## reaction Rh(acac)2* + O* → Rh(acac)* + CH3C(O)2CHC(CH3)O* on Rh(211), acac: acetylacetonate
harmonic transition-state theory on rev-vdW-DF2 results
remark: this method missed its lab check on barriers; DFT didn't follow the whole path; further bonds break past the saddle
log10 of the forward rate constant in s⁻¹ at 200 °C, per site at unit coverages: -5.7
log10 of the forward rate constant in s⁻¹ at 300 °C, per site at unit coverages: -2.4
log10 of the forward rate constant in s⁻¹ at 400 °C, per site at unit coverages: -0.1
log10 of the site-normalized backward rate constant in s⁻¹ at unit coverages, 300 °C: 3.5

## *CH2CNC → *CH2C + *CN on the Al-terminated (100) facet of RuAl
harmonic transition-state theory on RPBE//rev-vdW-DF2 results
log10(k1/s⁻¹), forward step, T = 200 °C: -3.4
log10(k1/s⁻¹), forward step, T = 300 °C: -0.8
log10(k1/s⁻¹), forward step, T = 400 °C: 1.1
log10 of the site-normalized backward rate constant in s⁻¹ at unit coverages, 300 °C: -3.9

## conversion of surface-bound cyclo[CH(O)CHCHCHCHCH] to cyclo[CCH(O)CHCHCHCH] by O adatoms, with OH* as co-product, on Ru(10-11)
harmonic transition-state theory on RPBE//rev-vdW-DF2 results
log10 of the forward rate constant in s⁻¹ at 200 °C, per site at unit coverages: -3.4
log10 of the forward rate constant in s⁻¹ at 300 °C, per site at unit coverages: -0.5
log10 of the forward rate constant in s⁻¹ at 400 °C, per site at unit coverages: 1.5
log10 of the site-normalized backward rate constant in s⁻¹ at unit coverages, 300 °C: 5.2

## the reaction CH3CH* → CH2CH* + H* on Si-terminated C49-TiSi2(021) (axes a < c < b)
harmonic transition-state theory on optB88-vdW//rev-vdW-DF2 results
remark: the same calculation in rev-vdW-DF2 missed its lab check on barriers
log10(k1/s⁻¹), forward step, T = 200 °C: 6.9
log10(k1/s⁻¹), forward step, T = 300 °C: 7.9
log10(k1/s⁻¹), forward step, T = 400 °C: 8.6
log10 of the site-normalized backward rate constant in s⁻¹ at unit coverages, 300 °C: 6.3

## the reaction SiHCH2CHCH2* → CH2CHCH2* + SiH* on Ni/Si-terminated NiSi(111)
harmonic transition-state theory on optB88-vdW//rev-vdW-DF2 results
remark: the same calculation in rev-vdW-DF2 missed its lab check on barriers; the surface itself rearranges
log10(k1/s⁻¹), forward step, T = 200 °C: 4.6
log10(k1/s⁻¹), forward step, T = 300 °C: 6.3
log10(k1/s⁻¹), forward step, T = 400 °C: 7.5

## elementary step Ta(NH3)F* → Ta(NH3)* + F* on the N-terminated (10-11) surface of ε-phase TaN
harmonic transition-state theory on RPBE//rev-vdW-DF2 results
log10(k1/s⁻¹), forward step, T = 200 °C: 1.0
log10(k1/s⁻¹), forward step, T = 300 °C: 3.0
log10(k1/s⁻¹), forward step, T = 400 °C: 4.4
log10 of the site-normalized backward rate constant in s⁻¹ at unit coverages, 300 °C: 4.6

## CO2* dissociation to CO* + O* on C/Ir(111) with 3.9 C atoms/nm², cell cross-section 1.03 nm^2
harmonic transition-state theory on RPBE//rev-vdW-DF2 results
remark: the search may have missed a lower arrangement of the layer; the reactant is unbound in this method, so this means little
log10(k1/s⁻¹), forward step, T = 200 °C: -4.6
log10(k1/s⁻¹), forward step, T = 300 °C: -2.0
log10(k1/s⁻¹), forward step, T = 400 °C: -0.1

## surface reaction CH2N_ads → HCN_ads + H_ads on single-crystal Mo(111)
harmonic transition-state theory on optB88-vdW//rev-vdW-DF2 results
remark: the same calculation in rev-vdW-DF2 missed its lab check on barriers
log10(k1/s⁻¹), forward step, T = 200 °C: 8.5
log10(k1/s⁻¹), forward step, T = 300 °C: 9.3
log10(k1/s⁻¹), forward step, T = 400 °C: 9.9
log10 of the site-normalized backward rate constant in s⁻¹ at unit coverages, 300 °C: 4.6

## reaction C2H6* → 2 CH3* on Mo/N-terminated β-Mo2N(001)
harmonic transition-state theory on RPBE//rev-vdW-DF2 results
remark: the reactant is unbound in this method, so this means little
log10(k1/s⁻¹), forward step, T = 200 °C: -14.6
log10(k1/s⁻¹), forward step, T = 300 °C: -9.9
log10(k1/s⁻¹), forward step, T = 400 °C: -6.7

## reaction Si(CH3)3(N(C(CH3)(NCH3))(CH3))* → Me-amd* + Si(CH3)3* on Cu(111), Me-amd: N,N'-dimethylacetamidinate
harmonic transition-state theory on r2SCAN+rVV10//rev-vdW-DF2 results
remark: the same calculation in rev-vdW-DF2 missed its lab check on barriers
log10(k1/s⁻¹), forward step, T = 200 °C: -1.2
log10(k1/s⁻¹), forward step, T = 300 °C: 1.1
log10(k1/s⁻¹), forward step, T = 400 °C: 2.6
log10 of the site-normalized backward rate constant in s⁻¹ at unit coverages, 300 °C: -2.1
log10 of the reactive sticking coefficient at 300 °C: -7.5

## CH3CH(CH2)CH3* dissociation to CH3C(CH2)CH3* + H* on the IrAl(110) surface exposing both Al and Ir
harmonic transition-state theory on optB88-vdW//rev-vdW-DF2 results
remark: the same calculation in rev-vdW-DF2 missed its lab check on barriers
log10(k1/s⁻¹), forward step, T = 200 °C: 8.6
log10(k1/s⁻¹), forward step, T = 300 °C: 9.4
log10(k1/s⁻¹), forward step, T = 400 °C: 10.0
log10 of the site-normalized backward rate constant in s⁻¹ at unit coverages, 300 °C: 4.4

## the reaction CO* → C* + O* on Si-terminated TaSi2(10-12)
harmonic transition-state theory on RPBE//rev-vdW-DF2 results
log10(k1/s⁻¹), forward step, T = 200 °C: -2.9
log10(k1/s⁻¹), forward step, T = 300 °C: -0.4
log10(k1/s⁻¹), forward step, T = 400 °C: 1.4
log10 of the reactive sticking coefficient at 300 °C: -7.5